First-principles data

| Formula | Space group | Case | Functional | Computed band gap [eV] |
|---|---|---|---|---|
| ZrSiC2 | P63mc | (10-10) surface, 14.2 Å film | PBEsol | 0.24 |